Computed values

With ωB97M-V//ωB97X-D3(BJ), we obtain for gas-phase bond cleavage in SiH₃I⁻ yielding SiH₂I + H⁻ (remark: not checked against measurements) a reaction energy for dissociation at 0 K of 3.40 eV.

Calculations on the gas-phase dissociation GeMe3(OMe)⁺ → GeMe3 + OCH3⁺ (rearranged) with ωB97M-V//ωB97X-D3(BJ) (remark: not checked against measurements) yield a reaction energy for dissociation at 0 K of 2.27 eV.